| Formula | Case | Method | Remark | Result |
|---|---|---|---|---|
| amorphous In-Zn oxide (In:Zn = 1:1) | In atom (with a share of the trapped electrons; neighbours O at 2.14, 2.17, 2.28, 2.28 and 2.43 Å; nearest metal Zn at 2.78 Å; 1.8 Å from the defect) at an O vacancy (charge 0; the missing O was bonded to 2 In and 1 Zn; nearest metals In at 1.7 Å, Zn at 1.7 Å, In at 1.8 Å, Zn at 3.4 Å and Zn at 3.5 Å) | r2SCAN | a learned potential made the glass | number of s electrons gained within the atom's sphere on introducing the defect 0.05 |
| surface-bound TaBr₃ on silicon-terminated TaSi₂(101̄2) | - | detailed balance with unit sticking on rev-vdW-DF2 | this method missed its lab check on binding energies; the surface itself rearranges | log₁₀ of the desorption rate coefficient in s⁻¹ at 200 °C -29.7; log₁₀ of the desorption rate coefficient in s⁻¹ at 300 °C -21.2; log₁₀ of the desorption rate coefficient in s⁻¹ at 400 °C -15.3 |